1. Sc₅Co₂RhIn₂ (space group P4/mbm): r2SCAN magnetic moment 0.00 μB per atom
2. CsPmSiO₄ (space group P2₁/m): r2SCAN hole mass (along b) 4.9 m_e, hole mass (along a) 8.4 m_e
3. Sr₂InIrO₆ (space group C2/m): r2SCAN elastic constant (C11) 252 GPa, elastic constant (C12) 95.5 GPa, elastic constant (C13) 137 GPa, elastic constant (C22) 239 GPa, elastic constant (C23) 118 GPa, elastic constant (C33) 241 GPa
4. Sr2InBi4 (space group P-4m2): r²SCAN+rVV10 nearest neighbours (In–Bi) 2.93 Å, nearest neighbours (Bi–Bi) 3.21 Å, nearest neighbours (Sr–Bi) 3.43 Å
5. La₂Sc₂Sb₂P (space group I4/mmm): r²SCAN+rVV10 resistivity times mean free path along worst axis 29.6 ×10⁻¹⁶ Ω m²
6. Sc₂MnPt₃Si₄ (space group P4̄m2): r2SCAN mean Bader charge (Sc) 1.66 e, mean Bader charge (Mn) 0.57 e, mean Bader charge (Pt) -2.17 e, mean Bader charge (Si) 0.66 e
7. Li₂CoSn₃O₈ (space group R3̄m): HSE06 sizes of the largest moments within atomic spheres (Co) 2.64 μB
8. SrAu₄Ga₂Al (space group R3̄m): r2SCAN (remark: elastically unstable) elastic constant (C11) 128 GPa, elastic constant (C12) 76.9 GPa, elastic constant (C13) 52.1 GPa, elastic constant (C33) 89.3 GPa, elastic constant (C44) -1.0 GPa, elastic constant (C14) -0.9 GPa
9. K₂NF₇ (space group P1̄): r2SCAN mean Bader charge (K) 0.91 e, mean Bader charge (N) 0.89 e, mean Bader charge (F) -0.39 e
10. Pd₇AuSe₂ (space group I4/mmm): r2SCAN interband ε2 (3 eV) 10, interband ε2 (5 eV) 4.2
11. Zr₆C₅ (space group P3₁12): r2SCAN volume 14.3 Å³ per atom
12. ScAuZn₄ (space group P6/mmm): r2SCAN interband ε2 (3 eV) 13, interband ε2 (5 eV) 7.2